Computed values

* CrCoF5 in Cmcm, #63: PBE+U formation energy per atom -2.69 eV atom⁻¹
* AlGa3As2Sb2 in Pmm2, #25: PBE formation energy per atom -0.24 eV atom⁻¹
* Sc3AlO6 in R3: r²SCAN (remark: doubtful: it includes the strain energy of another functional's geometry) formation energy per atom -3.65 eV atom⁻¹
* SiGe3 in R3m, #160: PET-OMAD-S (machine-learned potential) formation energy per atom 0.01 eV atom⁻¹
* AlPN2 in Pmma, #51: PET-OMAD-S (machine-learned potential) (remark: doubtful: it includes the strain energy of another functional's geometry) formation energy per atom -0.22 eV atom⁻¹
* BiPbAsI2 in P-6m2: LDA (remark: doubtful: it includes the strain energy of another functional's geometry) formation energy per atom -0.18 eV atom⁻¹
* HfSeTe in P3m1, #156: optB88-vdW (remark: doubtful: it includes the strain energy of another functional's geometry) formation energy per atom -1.15 eV atom⁻¹
* rhombohedral AlBiO3: SevenNet-l3i5 (machine-learned potential) formation energy per atom -2.09 eV atom⁻¹
* Cu2OS in P21/m, #11: PBE (remark: doubtful: it includes the strain energy of another functional's geometry) formation energy per atom -0.19 eV atom⁻¹
* FeSe, two-dimensional structure: PBE (remark: doubtful) formation energy per atom -0.25 eV atom⁻¹
* tetragonal TiBaO3: rSCAN formation energy per atom -3.42 eV atom⁻¹ [observed: formation enthalpy = -1647 kJ/mol (298 K)]
* TaBiBa2O6 in Pmm2, #25: PBEsol formation energy per atom -2.53 eV atom⁻¹